Simulation summary

formula & system & theory & remark & log10(net TOF / s⁻¹) at 150 °C, without competing reactions & log10(net TOF / s⁻¹) at 250 °C, without competing reactions & log10(net TOF / s⁻¹) at 350 °C, without competing reactions \\
\hline
non-crystalline HfO$_{2}$ with 6.7 surface OH groups per square nanometer & reaction O-H* + Hf(NMe2)4 → O-Hf(NMe2)3* + HNMe2 (Hf(NMe2)4 = tetrakis(dimethylamido)hafnium) at a full inhibitor layer of trichloro(propyl)silane (bound by Si(nPr)Cl3 + H* → SiC3H7Cl2* + HCl; 2.5 per nm²), less one molecule per cell,, supercell area 1.19 nm², p$_{gas}$ = 10 Pa & transition-state theory on HSE06-D3(BJ)//r²SCAN+rVV10 & not checked against measurements; a surface atom is drawn up, over an unknown barrier; from a constrained structure, not a true saddle; one patch of a glass that a learned potential made; the top may be a constrained point on the way into the layer; with estimated vibrations & -7.8 & -7.4 & -7.0 \\
clean Ru(0001) surface & reaction Ru(EtCp)2 → C14H17Ru* + H* (by C-H scission; Ru(EtCp)2 = bis(ethylcyclopentadienyl)ruthenium) at a full inhibitor layer of HCOOH (bound by HCOOH → CHO2* + ½ H2; 7.6 per nm²), less one molecule per cell,, supercell area 1.57 nm², p$_{gas}$ = 10 Pa & transition-state theory on optB88-vdW//r²SCAN+rVV10 & not checked against measurements; an unconfirmed saddle; assumes that the H is carried off; with estimated vibrations & -7.1 & -6.1 & -5.4 \\